InGaAlP3 (Cm), (010) surface, 3.9 Å film by PBE -> E_vac − E_CBM 3.69 eV
magnesium zinc oxide MgZnO2 (Pmn21, no. 31), (100) surface plane, 6.6 Å film by PBE -> E_vac − E_CBM 3.56 eV
Mo-Co-Ni compound Mo2CoNi (Pmmm, no. 47) by LDA -> formation energy from the elements 0.01 eV atom⁻¹
scandium indium gallium nitride Sc3In2GaN6 (C2/m, no. 12) by PBEsol (remark: doubtful: it includes the strain energy of another functional's geometry) -> excess enthalpy over a mechanical mixture of P4/mmm ScInN2 and P4/mmm ScGaN2 3.586 meV/atom